Computed values

1. MgZnS2 [P3m1], (20-21) surface: r²SCAN surface energy σ 0.63 J/m²
2. HfHo$_2$Os$_2$Re$_6$Sc (01$\bar{1}$1) surface [P3m1]: PBEsol surface energy σ 2.82 J/m²
3. CdCu$_2$O$_4$ (1 0 1) surface [I4$_1$/a]: r2SCAN+U+rVV10 (remark: may be polar) surface energy σ 1.78 J/m²
4. As$_8$Ga$_{31}$P$_{24}$Sb (11$\bar{2}$0) surface [R3m]: r²SCAN surface energy σ 0.73 J/m²
5. Ca$_{15}$O$_{48}$Ru$_2$Ti$_{15}$ (1 $\bar{1}$ 0) surface [P1]: r²SCAN (remark: may be polar) surface energy σ 1.35 J/m²
6. Ti2GeSi3 [C2], (001) surface: r²SCAN surface energy σ 1.92 J/m²
7. GaAl4Cr2V5O18 [P-1], (01-2) surface: r²SCAN surface energy σ 1.60 J/m²
8. CS$_6$SiTl$_4$ (1 0 0) surface [P$\bar{1}$]: r2SCAN+rVV10 surface energy σ 0.23 J/m²
9. Cu$_2$Ni$_3$Sc (2 0 1) surface [Cmmm], treated as non-magnetic: r²SCAN surface energy σ 1.90 J/m²
10. Na2Mo4O13 [P-1], (110) surface: r²SCAN surface energy σ 0.34 J/m²
11. Nb$_5$O$_4$ (3 1 0) surface [I4/m]: PBEsol surface energy σ 0.71 J/m²
12. Ag$_2$O$_{12}$SrV$_4$ (1 1 1) surface [P4/nbm]: r²SCAN surface energy σ 0.51 J/m²
13. Ni3Sn-type AlLa$_3$ (10$\bar{1}$0) surface [P6$_3$/mmc]: r²SCAN surface energy σ 0.79 J/m²
14. CrCoB [Pnma], (101) surface: r²SCAN surface energy σ 2.85 J/m²
15. zinc-blende ruthenium monocarbide (2 1 1) surface: r²SCAN (remark: may be polar) surface energy σ 2.57 J/m²
16. Al$_2$CoGaO$_6$ (1 1 $\bar{1}$) surface [P2/c], treated as non-magnetic: r²SCAN surface energy σ 1.83 J/m²
17. Ba$_2$CaH$_6$ (10$\bar{1}$0) surface [P$\bar{3}$m1]: r2SCAN+rVV10 (remark: perhaps lowered by a distortion) surface energy σ 0.57 J/m²
18. Co2TiGe [Fm-3m], (111) surface: r²SCAN surface energy σ 2.54 J/m²
19. K$_2$NbF$_7$ (dipotassium heptafluoroniobate) [P2$_1$/c], (1 1 1) surface plane: r²SCAN surface energy σ 0.26 J/m²
20. rocksaline MgN$_2$W (0001) surface: r²SCAN surface energy σ 2.65 J/m²
21. GaAl7Sb8 [P3m1], (20-23) surface: r²SCAN surface energy σ 0.68 J/m²
22. Heusler AlRu$_2$Ti (3 1 1) surface [Fm$\bar{3}$m]: r²SCAN surface energy σ 2.75 J/m²
23. F$_{18}$Ga$_3$K$_4$Li$_3$Tl$_2$ (01$\bar{1}$2) surface [R$\bar{3}$m]: r²SCAN surface energy σ 0.47 J/m²
24. Ge$_4$O$_9$Sr (11$\bar{2}$1) surface [P321]: r²SCAN surface energy σ 0.86 J/m²